Compound & Symmetry & Theory & Result \\
\hline
Ca2AlTaO6 & C2/m & r²SCAN with spin–orbit coupling & SOC-induced valence-band spin splitting 0.00 meV; VB spin-splitting coefficient α 0.00 eV Å; magnitude of the conduction-band spin splitting 0.00 meV; spin-splitting coefficient αCB 0.00 eV Å \\
Mg3Sb2 & R-3c & r²SCAN with spin–orbit coupling & SOC-induced valence-band spin splitting 0.00 meV; VB spin-splitting coefficient α 0.00 eV Å; magnitude of the conduction-band spin splitting 0.00 meV; spin-splitting coefficient αCB 0.00 eV Å \\
BaPtH4 & Immm & r²SCAN with spin–orbit coupling & SOC-induced valence-band spin splitting 0.00 meV; VB spin-splitting coefficient α 0.00 eV Å; magnitude of the conduction-band spin splitting 0.00 meV; spin-splitting coefficient αCB 0.00 eV Å \\
CuGaSeS & I2_12_12_1 & r²SCAN with spin–orbit coupling & SOC-induced valence-band spin splitting 2 meV; VB spin-splitting coefficient α 0.09 eV Å; magnitude of the conduction-band spin splitting 0.00 meV; spin-splitting coefficient αCB 0.05 eV Å \\
C19H12O2S & P-1 & r²SCAN with spin–orbit coupling & SOC-induced valence-band spin splitting 0.00 meV; VB spin-splitting coefficient α 0.00 eV Å; magnitude of the conduction-band spin splitting 0.00 meV; spin-splitting coefficient αCB 0.00 eV Å \\
Na2GeTeO6 & P-31c & r²SCAN with spin–orbit coupling & SOC-induced valence-band spin splitting 0.00 meV; VB spin-splitting coefficient α 0.00 eV Å; magnitude of the conduction-band spin splitting 0.00 meV; spin-splitting coefficient αCB 0.00 eV Å \\
Cs2CaBr3Cl & Immm & r²SCAN with spin–orbit coupling & SOC-induced valence-band spin splitting 0.00 meV; VB spin-splitting coefficient α 0.00 eV Å; magnitude of the conduction-band spin splitting 0.00 meV; spin-splitting coefficient αCB 0.00 eV Å \\
K3NbO(PO4)2 & P2_1/c & r²SCAN with spin–orbit coupling & SOC-induced valence-band spin splitting 0.00 meV; VB spin-splitting coefficient α 0.00 eV Å; magnitude of the conduction-band spin splitting 0.00 meV; spin-splitting coefficient αCB 0.00 eV Å \\
NaLi6TaO6 & R-3m & r²SCAN with spin–orbit coupling & SOC-induced valence-band spin splitting 0.00 meV; VB spin-splitting coefficient α 0.00 eV Å; magnitude of the conduction-band spin splitting 0.00 meV; spin-splitting coefficient αCB 0.00 eV Å \\
Ti2Co2BiSb & Pm & r²SCAN with spin–orbit coupling & SOC-induced valence-band spin splitting 0.00 meV; VB spin-splitting coefficient α 0.07 eV Å; magnitude of the conduction-band spin splitting 8 meV; spin-splitting coefficient αCB 0.12 eV Å \\
Sn4OF6 & P2_12_12_1 & r²SCAN with spin–orbit coupling & SOC-induced valence-band spin splitting 8 meV; magnitude of the conduction-band spin splitting 0.00 meV \\
Hg3SiS2F6 & P-3m1 & r²SCAN with spin–orbit coupling & SOC-induced valence-band spin splitting 0.00 meV; VB spin-splitting coefficient α 0.00 eV Å; magnitude of the conduction-band spin splitting 0.00 meV; spin-splitting coefficient αCB 0.00 eV Å \\
KSrVSe4 & P2_1/m & r²SCAN with spin–orbit coupling & SOC-induced valence-band spin splitting 0.00 meV; VB spin-splitting coefficient α 0.00 eV Å; magnitude of the conduction-band spin splitting 0.00 meV; spin-splitting coefficient αCB 0.00 eV Å \\
C24H22Br6N4O2Pt & P-1 & r²SCAN with spin–orbit coupling & SOC-induced valence-band spin splitting 0.00 meV; VB spin-splitting coefficient α 0.00 eV Å; magnitude of the conduction-band spin splitting 0.00 meV; spin-splitting coefficient αCB 0.00 eV Å \\
NbCoGe & F-43m & r²SCAN with spin–orbit coupling & SOC-induced valence-band spin splitting 0.00 meV; VB spin-splitting coefficient α 0.06 eV Å; magnitude of the conduction-band spin splitting 0.00 meV \\
C35H24N2O14Rh2 & P-1 & r²SCAN with spin–orbit coupling & SOC-induced valence-band spin splitting 0.00 meV; VB spin-splitting coefficient α 0.00 eV Å; magnitude of the conduction-band spin splitting 0.00 meV; spin-splitting coefficient αCB 0.00 eV Å \\
Rb2Hg2TeO6 & C2/m & r²SCAN with spin–orbit coupling & SOC-induced valence-band spin splitting 0.00 meV; VB spin-splitting coefficient α 0.00 eV Å; magnitude of the conduction-band spin splitting 0.00 meV; spin-splitting coefficient αCB 0.00 eV Å \\
LaMg3As3 & Pnma & r²SCAN with spin–orbit coupling & SOC-induced valence-band spin splitting 0.00 meV; VB spin-splitting coefficient α 0.00 eV Å; magnitude of the conduction-band spin splitting 0.00 meV; spin-splitting coefficient αCB 0.00 eV Å \\
SrMgHgF6 & P-31c & r²SCAN with spin–orbit coupling & SOC-induced valence-band spin splitting 0.00 meV; VB spin-splitting coefficient α 0.00 eV Å; magnitude of the conduction-band spin splitting 0.00 meV; spin-splitting coefficient αCB 0.00 eV Å \\
MgSO3 & P2_1/c & r²SCAN with spin–orbit coupling & SOC-induced valence-band spin splitting 0.00 meV; VB spin-splitting coefficient α 0.00 eV Å; magnitude of the conduction-band spin splitting 0.00 meV; spin-splitting coefficient αCB 0.00 eV Å \\
C8H4FNO2 & P2_1/c & r²SCAN with spin–orbit coupling & SOC-induced valence-band spin splitting 0.00 meV; VB spin-splitting coefficient α 0.00 eV Å; magnitude of the conduction-band spin splitting 0.00 meV; spin-splitting coefficient αCB 0.00 eV Å \\
Sr2Ca3Sb4 & P2_1/c & r²SCAN with spin–orbit coupling & SOC-induced valence-band spin splitting 0.00 meV; VB spin-splitting coefficient α 0.00 eV Å; magnitude of the conduction-band spin splitting 0.00 meV; spin-splitting coefficient αCB 0.00 eV Å \\
Ba2Zn2Sb2O & P6_3/mmc & r²SCAN with spin–orbit coupling & SOC-induced valence-band spin splitting 0.00 meV; VB spin-splitting coefficient α 0.00 eV Å; magnitude of the conduction-band spin splitting 0.00 meV; spin-splitting coefficient αCB 0.00 eV Å \\
BaTi4O9 & Pmmn & r²SCAN with spin–orbit coupling & SOC-induced valence-band spin splitting 0.00 meV; VB spin-splitting coefficient α 0.00 eV Å; magnitude of the conduction-band spin splitting 0.00 meV; spin-splitting coefficient αCB 0.00 eV Å \\
Ba2Ca3Sb4 & P2_1/c & r²SCAN with spin–orbit coupling & SOC-induced valence-band spin splitting 0.00 meV; VB spin-splitting coefficient α 0.00 eV Å; magnitude of the conduction-band spin splitting 0.00 meV; spin-splitting coefficient αCB 0.00 eV Å \\
Li2CeF6 & P-31m & r²SCAN with spin–orbit coupling & SOC-induced valence-band spin splitting 0.00 meV; VB spin-splitting coefficient α 0.00 eV Å; magnitude of the conduction-band spin splitting 0.00 meV; spin-splitting coefficient αCB 0.00 eV Å \\
LiNH2SO3 & Pca2_1 & r²SCAN with spin–orbit coupling & SOC-induced valence-band spin splitting 0.00 meV; magnitude of the conduction-band spin splitting 0.00 meV \\
Ca3La4O9 & R3 & r²SCAN with spin–orbit coupling & SOC-induced valence-band spin splitting 10 meV; VB spin-splitting coefficient α 0.10 eV Å; magnitude of the conduction-band spin splitting 0.00 meV \\
Rb4K2BiSb & P-6m2 & r²SCAN with spin–orbit coupling & SOC-induced valence-band spin splitting 0.00 meV; magnitude of the conduction-band spin splitting 0.00 meV \\
Na2BeSi2O6 & Fdd2 & r²SCAN with spin–orbit coupling & SOC-induced valence-band spin splitting 0.00 meV; magnitude of the conduction-band spin splitting 0.00 meV \\
Hg3GeO2F6 & P-3m1 & r²SCAN with spin–orbit coupling & SOC-induced valence-band spin splitting 0.00 meV; VB spin-splitting coefficient α 0.00 eV Å; magnitude of the conduction-band spin splitting 0.00 meV; spin-splitting coefficient αCB 0.00 eV Å \\
C6H8O2 & C2/m & r²SCAN with spin–orbit coupling & SOC-induced valence-band spin splitting 0.00 meV; VB spin-splitting coefficient α 0.00 eV Å; magnitude of the conduction-band spin splitting 0.00 meV; spin-splitting coefficient αCB 0.00 eV Å \\